{"compound": "normal-density amorphous SiO₂ generated by bond switching", "system": "reaction Si-O + HF → Si-F + H-O of one molecule with one Si-O bond, scission of a representative 1.62 Å bond, with 4 O around the attacked silicon and 2 Si subtending 157° at the leaving oxygen", "method": "r2SCAN+rVV10", "remark": "barely checked against measurements; the glass is a bond-switching model; probably about 0.2 eV too low, to judge by coupled cluster on molecules", "relative TS energy ΔETS (w.r.t. the gas-phase reactant and guest-free glass) [eV]": 1.19, "activation energy Ea from the lowest-energy pre-reaction state at the bond [eV]": 1.58}